We ran PBEsol (partly with r²SCAN force constants) + T-matrix and Boltzmann transport on zirconium incorporated on the indium sublattice (ZrIn) in rhombohedral IGZO (R3m) (ordered model, q = +1, n$_{def}$ = 1×10²⁰ cm⁻³, without phonon-carrier scattering) (remark: the same calculation in r2SCAN missed its lab check on dopants that give free carriers; the defect's scattering is probably a little low; the change in the bonds probably reaches beyond the atoms calculated; the real, disordered material conducts heat much less well) and found that its lattice thermal conductivity perpendicular to the c axis at room temperature is 24.2 W m⁻¹ K⁻¹ and its lattice thermal conductivity along the c axis at room temperature is 18.0 W m⁻¹ K⁻¹. We ran DFT (r2SCAN) on a silicon vacancy defect (VSi) in alpha-quartz silicon(IV) oxide (P3$_{2}$21) (total magnetic moment 1 μB for q = -1 and 0 μB for q = -2, metastable configuration at q = -1) (remark: one charge is never the lowest (negative U); this method missed its lab check) and found that its ε(−/2−) − E$_{v}$ is 2.97 eV and its E$_{c}$ − ε(−/2−) is 3.63 eV.